r2SCAN meta-GGA gives the (010) surface of Nb10C7 (C2/m) (15.5 Å film) (remark: doubtful: it includes the strain energy of another functional's geometry) a specific surface energy of 2.80 J/m2.
PBEsol+D3 predicts that the (11-20) surface of Al2B2P3As (P3m1) (7.0 Å film) (remark: doubtful: it includes the strain energy of another functional's geometry) has a specific surface energy of 0.67 J/m2.